First-principles data

Compound, measured, Method, Result
ZnCdS (Zn content 43.75%)/ZnMgS (Zn content 87.5%) heterojunction grown on Zn0.375Mg0.625S(001), -, HSE06 + spin-orbit coupling, Ec(Zn0.875Mg0.125S) - Ec(Zn0.4375Cd0.5625S) 0.738 eV; Ev(Zn0.4375Cd0.5625S) - Ev(Zn0.875Mg0.125S) 0.0413 eV; computed energy gap of Zn0.4375Cd0.5625S 2.49 eV; computed energy gap of Zn0.875Mg0.125S 3.27 eV
aluminum nitride/gallium nitride heterojunction grown on Al0.625Ga0.375N(0001), "the interface of AlN with GaN: conduction band offset = 1.75 eV (in size, approximate value)", HSE06 + spin-orbit coupling, Ec(GaN) - Ec(AlN) -1.39 eV; computed energy gap of AlN 5.43 eV; computed energy gap of GaN 3.29 eV
gallium antimonide/In0.5625Al0.3125Ga0.125As0.5Sb0.5 heterojunction grown on GaSb(001), -, HSE06 + spin-orbit coupling, Ec(In0.5625Al0.3125Ga0.125As0.5Sb0.5) - Ec(GaSb) -0.206 eV; Ev(GaSb) - Ev(In0.5625Al0.3125Ga0.125As0.5Sb0.5) 0.359 eV; computed energy gap of GaSb 0.589 eV; computed energy gap of In0.5625Al0.3125Ga0.125As0.5Sb0.5 0.742 eV
InGaSb (In content 37.5%)/InGaSb (In content 18.75%) heterojunction grown on GaSb(110), -, HSE06 + spin-orbit coupling, Ec(In0.1875Ga0.8125Sb) - Ec(In0.375Ga0.625Sb) -0.00163 eV; Ev(In0.375Ga0.625Sb) - Ev(In0.1875Ga0.8125Sb) 0.118 eV; computed energy gap of In0.1875Ga0.8125Sb 0.452 eV
MgS0.4375Se0.4375Te0.125/Hg0.5625Zn0.4375S0.8125Te0.1875 on InP(001), -, HSE06 + spin-orbit coupling, Ec(Hg0.5625Zn0.4375S0.8125Te0.1875) - Ec(MgS0.4375Se0.4375Te0.125) -1.59 eV; Ev(MgS0.4375Se0.4375Te0.125) - Ev(Hg0.5625Zn0.4375S0.8125Te0.1875) -0.659 eV; computed energy gap of MgS0.4375Se0.4375Te0.125 3.21 eV; computed energy gap of Hg0.5625Zn0.4375S0.8125Te0.1875 0.953 eV
In0.375Ga0.625As0.0625Sb0.9375/InAsSb (Sb content 6.25%) heterojunction grown on InAs0.9375Sb0.0625(001), -, HSE06 + spin-orbit coupling, Ec(InAs0.9375Sb0.0625) - Ec(In0.375Ga0.625As0.0625Sb0.9375) -0.704 eV; Ev(In0.375Ga0.625As0.0625Sb0.9375) - Ev(InAs0.9375Sb0.0625) 0.625 eV; computed energy gap of In0.375Ga0.625As0.0625Sb0.9375 0.286 eV; computed energy gap of InAs0.9375Sb0.0625 0.207 eV
gallium arsenide/Al0.875Ga0.125As0.25P0.75 heterojunction grown on GaAs(001), -, HSE06 + spin-orbit coupling, Ec(Al0.875Ga0.125As0.25P0.75) - Ec(GaAs) -0.181 eV; Ev(GaAs) - Ev(Al0.875Ga0.125As0.25P0.75) 0.733 eV; computed energy gap of GaAs 1.30 eV; computed energy gap of Al0.875Ga0.125As0.25P0.75 1.86 eV
Si0.59375Ge0.28125Sn0.125/Ge on Si0.5Ge0.5(001), -, HSE06 + spin-orbit coupling, Ec(Ge) - Ec(Si0.59375Ge0.28125Sn0.125) 0.290 eV; Ev(Si0.59375Ge0.28125Sn0.125) - Ev(Ge) -0.325 eV; computed energy gap of Si0.59375Ge0.28125Sn0.125 0.716 eV; computed energy gap of Ge 0.681 eV